First-principles data

Calculations on interstitial Zn in 4H-SiC (P63mc) (4H polytype, charge +2) with HSE06 (partly with r2SCAN force constants) + T-matrix (remark: not checked against measurements; the defect's scattering is probably a little low; a charged defect's resonance can depend on the cell's size) yield a frequency of the lowest phonon-scattering resonance, sharp or broad, determined from scattering phase shifts of 5.5 THz.
With HSE06 (partly with r2SCAN force constants) + T-matrix, we obtain for the As interstitial in beta-gallium oxide (charge +5) (remark: not checked against measurements; the defect's scattering is probably a little low; a charged defect's resonance can depend on the cell's size) a frequency of the lowest phonon-scattering resonance, sharp or broad, determined from scattering phase shifts of 2.2 THz.
With PBEsol (partly with r2SCAN force constants) + T-matrix, we obtain for Se on the N site in AlN (aluminum nitride) (charge +1) (remark: not checked against measurements; the defect's scattering is probably a little low; a charged defect's resonance can depend on the cell's size) a frequency of the lowest phonon-scattering resonance, sharp or broad, determined from scattering phase shifts of 3.6 THz.
Calculations on Hf on the B site in zincblende boron nitride (charge +1) with PBEsol (partly with r2SCAN force constants) + T-matrix (remark: not checked against measurements; the defect's scattering is probably a little low; a charged defect's resonance can depend on the cell's size; from a small supercell, whose images affect the defect strongly) yield a frequency of the lowest phonon-scattering resonance, sharp or broad, determined from scattering phase shifts of 3.5 THz.
Calculations on the Co interstitial in GaAs (gallium arsenide) (charge +1, 2 unpaired electrons) with PBEsol (partly with r2SCAN force constants) + T-matrix (remark: not checked against measurements; the defect's scattering is probably a little low; a charged defect's resonance can depend on the cell's size; leaves out scattering by the defect's spin or reorientation) yield a frequency of the lowest phonon-scattering resonance, sharp or broad, determined from scattering phase shifts of 3.2 THz.
Calculations on the W interstitial in Si (silicon) (neutral) with r2SCAN + T-matrix (remark: not checked against measurements) yield a frequency of the lowest phonon-scattering resonance, sharp or broad, determined from scattering phase shifts of 5.5 THz.
Calculations on Sb on the Mg site in MgO (magnesium oxide) (charge +3) with PBEsol (partly with r2SCAN force constants) + T-matrix (remark: not checked against measurements; the defect's scattering is probably a little low; a charged defect's resonance can depend on the cell's size) yield a frequency of the lowest phonon-scattering resonance, sharp or broad, determined from scattering phase shifts of 4.9 THz.
Calculations on La on the B site in zincblende boron phosphide (neutral, La relaxed off the site) with r2SCAN + T-matrix (remark: not checked against measurements; rough, as an atom is too loosely held to be harmonic) yield a frequency of the lowest phonon-scattering resonance, sharp or broad, determined from scattering phase shifts of 1.1 THz.
With r2SCAN + T-matrix, we obtain for Zr on the Ga site in ZnInGaO₄ (indium gallium zinc oxide) (#160) (ordered model, charge +1) (remark: not checked against measurements; the defect's scattering is probably a little low; a charged defect's resonance can depend on the cell's size; the real, disordered material conducts heat much less well) a frequency of the lowest phonon-scattering resonance, sharp or broad, determined from scattering phase shifts of 3.0 THz.